DFT results

When an arsenic vacancy in As₂Se₃ (space group P1̄, triclinic) (site 2i at 0.06 0.13 0.16) is calculated with r²SCAN+rVV10 with HSE06 band edges (remark: further charges may be stable; From another starting structure this defect rearranged the whole cell, so a lower form exists, its energies are upper limits, and its levels may be wrong), the emission width at 300 K (electron capture at charge 0) is 0.36 eV.

We ran r²SCAN with HSE06 band edges on S vacancy in MgSc2S4 (space group Fd-3m) (remark: further charges may be stable) and found that its emission width at 300 K (hole capture at charge 0) is 0.49 eV.

We ran DD-RSH-CAM on a substitutional fluorine impurity at the tellurium site in 2H-MoTe₂ and found that its emission width at 300 K (electron capture at charge +1) is 0.28 eV.

When a substitutional palladium impurity at the aluminum site in AlN is calculated with HSE06, the emission width at 300 K (electron capture at charge 0) is 0.54 eV.